Simulation summary

Q: What does r²SCAN+rVV10 give for La<sub>18.6</sub>Zr<sub>9.5</sub>Al<sub>5.7</sub>Hf<sub>4.2</sub>O<sub>58.3</sub>N<sub>3.7</sub> glass (remark: a learned potential made the glass)?
A: The mass density ρ<sub>m</sub> is 6.004 g/cc, the Young's modulus (Y) is 94.768 GPa, the mean cation coordination number is 6.061, the average distance between bonded atoms is 2.280 Å and the formation energy per atom (E<sub>form</sub>) is -3.519 eV per atom.

Q: What does r²SCAN+rVV10 give for germanium-silicon-selenium glass (31 at.% Ge, 38 at.% Si and 31 at.% Se) (remark: a learned potential made the glass)?
A: The dens. is 3.97 g/cc.

Q: What does r²SCAN+rVV10 give for amorphous As16Sn13Se71 (remark: a learned potential made the glass)?
A: The mass density ρ<sub>m</sub> is 4.591 g/cc, the Young's modulus (Y) is 16.567 GPa, the ⟨CN⟩ is 2.507, the average distance between bonded atoms is 2.485 Å and the formation energy per atom (E<sub>form</sub>) is -0.112 eV per atom.

Task: estimate the r²SCAN+rVV10 result for Si<sub>33.9</sub>Al<sub>4.2</sub>O<sub>37.8</sub>N<sub>24.2</sub> glass (remark: a learned potential made the glass).
Answer: dens. 2.73 g/cc

Task: estimate the r²SCAN result for non-crystalline iron-nickel-zirconium-boron (41 at.% Fe, 30 at.% Ni, 7 at.% Zr and 22 at.% B) (remark: a learned potential made the glass).
Answer: dens. 7.59 g/cc

Q: What does r²SCAN+rVV10 give for germanium-arsenic-antimony-tellurium glass (41 at.% Ge, 20 at.% As, 8 at.% Sb and 31 at.% Te) (remark: a learned potential made the glass)?
A: The dens. is 5.42 g/cc.

Task: estimate the r²SCAN+rVV10 result for amorphous Sb18Ge14Te51Se17 (remark: a learned potential made the glass).
Answer: mass density ρ<sub>m</sub> 5.426 g/cc, Young's modulus (Y) 19.868 GPa, ⟨CN⟩ 2.570, average distance between bonded atoms 2.708 Å and formation energy per atom (E<sub>form</sub>) -0.024 eV per atom

Q: What does r²SCAN+rVV10 give for Al<sub>24.2</sub>Y<sub>5.8</sub>Zr<sub>5.1</sub>La<sub>3.9</sub>O<sub>61</sub> glass (remark: a learned potential made the glass)?
A: The mass density ρ<sub>m</sub> is 4.144 g/cc, the Young's modulus (Y) is 114.312 GPa, the mean cation coordination number is 5.179, the average distance between bonded atoms is 2.045 Å and the formation energy per atom (E<sub>form</sub>) is -3.447 eV per atom.

Q: What does r²SCAN+rVV10 give for Hf<sub>13.9</sub>Si<sub>11.8</sub>Al<sub>9.1</sub>O<sub>65.2</sub> glass (remark: a learned potential made the glass)?
A: The dens. is 5.43 g/cc.

Q: What does r²SCAN+rVV10 give for amorphous Hf60Al40 oxynitride with 41% N (remark: a learned potential made the glass)?
A: The mass density ρ<sub>m</sub> is 7.723 g/cc, the Young's modulus (Y) is 169.082 GPa, the mean cation coordination number is 5.238, the average distance between bonded atoms is 2.034 Å and the formation energy per atom (E<sub>form</sub>) is -2.676 eV per atom.

Task: estimate the r²SCAN+rVV10 result for Ta<sub>16.9</sub>Ti<sub>11.2</sub>Nb<sub>2.1</sub>O<sub>69.8</sub> glass (remark: a learned potential made the glass).
Answer: mass density ρ<sub>m</sub> 6.203 g/cc, Young's modulus (Y) 95.351 GPa, mean cation coordination number 5.607, average distance between bonded atoms 1.947 Å and formation energy per atom (E<sub>form</sub>) -3.090 eV per atom

Task: estimate the a learned potential result for a-Si0.72Al0.17Y0.11Ox.
Answer: ρ<sub>mass</sub> 2.575 g/cc, atomic number density ρ<sub>0</sub> 68.924 atoms/nm³ and mean cation coordination number 4.269

Task: estimate the r²SCAN+rVV10 result for germanium-silicon-tellurium glass (19 at.% Ge, 44 at.% Si and 37 at.% Te) (remark: a learned potential made the glass).
Answer: mass density ρ<sub>m</sub> 4.236 g/cc, Young's modulus (Y) 39.446 GPa, ⟨CN⟩ 3.250, average distance between bonded atoms 2.491 Å and formation energy per atom (E<sub>form</sub>) 0.104 eV per atom

Q: What does r²SCAN+rVV10 give for Sn<sub>14</sub>Zn<sub>14</sub>In<sub>12</sub>O<sub>60</sub> glass (remark: a learned potential made the glass)?
A: The mass density ρ<sub>m</sub> is 6.395 g/cc, the Young's modulus (Y) is 110.380 GPa, the mean cation coordination number is 5.200, the average distance between bonded atoms is 2.069 Å and the formation energy per atom (E<sub>form</sub>) is -1.713 eV per atom.

Q: What does r²SCAN+rVV10 give for a-Si-Al-Sr-O-N (cation ratio Si:Al:Sr = 58:33:9, N/(N+O) = 0.5) (remark: a learned potential made the glass)?
A: The dens. is 3.08 g/cc.

Q: What does r²SCAN+rVV10 give for a-Si0.72Ca0.16P0.06Ti0.06Ox (remark: a learned potential made the glass)?
A: The dens. is 2.50 g/cc.

Q: What does r²SCAN+rVV10 give for germanium-tellurium-selenium glass (29 at.% Ge, 6 at.% Te and 65 at.% Se) (remark: a learned potential made the glass)?
A: The mass density ρ<sub>m</sub> is 4.297 g/cc, the Young's modulus (Y) is 16.112 GPa, the ⟨CN⟩ is 2.590, the average distance between bonded atoms is 2.401 Å and the formation energy per atom (E<sub>form</sub>) is -0.166 eV per atom.

Q: What does r²SCAN give for non-crystalline iron-cobalt-boron (68 at.% Fe, 22 at.% Co and 10 at.% B) (remark: a learned potential made the glass; some cells are partly ordered)?
A: The dens. is 7.73 g/cc.

Task: estimate the r²SCAN result for amorphous Zr50Nb29Ta21 (remark: a learned potential made the glass; some cells are partly ordered).
Answer: dens. 8.82 g/cc

Q: What does r²SCAN+rVV10 give for amorphous Hf91Al9 oxide (remark: a learned potential made the glass)?
A: The mass density ρ<sub>m</sub> is 8.884 g/cc, the Young's modulus (Y) is 141.003 GPa, the mean cation coordination number is 6.129, the average distance between bonded atoms is 2.079 Å and the formation energy per atom (E<sub>form</sub>) is -3.675 eV per atom.

Task: estimate the r²SCAN+rVV10 result for amorphous Hf44Ta29Al22Sc5 oxide (remark: a learned potential made the glass).
Answer: mass density ρ<sub>m</sub> 7.764 g/cc, Young's modulus (Y) 132.860 GPa, mean cation coordination number 5.863, average distance between bonded atoms 2.020 Å and formation energy per atom (E<sub>form</sub>) -3.402 eV per atom

Q: What does a learned potential give for Si<sub>20.6</sub>Mg<sub>11.5</sub>Al<sub>6.1</sub>O<sub>61.8</sub> glass?
A: The ρ<sub>mass</sub> is 2.525 g/cc, the atomic number density ρ<sub>0</sub> is 75.612 atoms/nm³ and the mean cation coordination number is 4.251.

Q: What does r²SCAN+rVV10 give for Ge<sub>15.7</sub>Te<sub>17.7</sub>O<sub>66.7</sub> glass (remark: a learned potential made the glass)?
A: The mass density ρ<sub>m</sub> is 4.950 g/cc, the Young's modulus (Y) is 50.290 GPa, the mean cation coordination number is 4.196, the average distance between bonded atoms is 1.868 Å and the formation energy per atom (E<sub>form</sub>) is -1.375 eV per atom.

Q: What does r²SCAN+rVV10 give for germanium-antimony-tellurium glass (14 at.% Ge, 6 at.% Sb and 80 at.% Te) (remark: a learned potential made the glass)?
A: The mass density ρ<sub>m</sub> is 5.598 g/cc, the Young's modulus (Y) is 18.840 GPa, the ⟨CN⟩ is 2.492, the average distance between bonded atoms is 2.771 Å and the formation energy per atom (E<sub>form</sub>) is 0.075 eV per atom.